Computed values

| Compound | Space group | System | Theory | Cell volume per atom [A^3/atom] |
|---|---|---|---|---|
| vanadium lead oxide (VPbO2) | R-3m, #166 | -1% uniaxial strain parallel to [11-20] | SevenNet-l3i5 (machine-learned potential) | 15.5 |
| yttrium oxide (Y4O) | Pm-3m, #221 | - | HSE | 24.5 |
| TiW2CN2 | P3m1 | - | r²SCAN | 10.2 |
| In4N2PAs | I-4, #82 | (001) plane strained biaxially by +3% | optB88-vdW | 21.5 |
| Ga5P2As2Sb | Imm2, #44 | - | PET-OMAD-S (machine-learned potential) | 22.6 |
| PoTeSe4 | P2/m, #10 | - | r2SCAN+D3(BJ) | 28.5 |
| CaHgI2 | R-3m | - | r²SCAN | 43.4 |
| intermetallic Nb5Co | P2/m, #10 | - | GGA-PBEsol | 16.2 |
| vanadium carbide (V4C) | I41/amd, #141 | - | HSE | 11.6 |
| In2Sb2SeSTe4 | P2/m, #10 | - | LDA | 28.0 |
| spinel MgTi2O4 | - | (110) plane strained biaxially by +3% | PET-OMat-S (machine-learned potential) | 11.5 |
| Cu2HgGeS2Se2 | C2 | - | GGA-PBEsol | 21.0 |